| Formula | Case | Method | Remark | Oxygen partial atomic charge (IAO scheme, ground state) [e] |
|---|---|---|---|---|
| Al2O3-on-GaN heterostructure with (0001) substrate orientation | O atom (bonded to 3 Al at 1.78 to 1.85 Å; 3.5 Å from the defect's centre; 1.4 Å into the amorphous Al2O3 from the interface at the N face (000-1) of GaN) at an N dangling bond (backed by three Ga) with O in place of the N (charge 0; 1.2 Å into the GaN from the interface at the N face (000-1) of GaN) in a stack | HSE | one small model of the interface; the glass has partly ordered | -0.88 |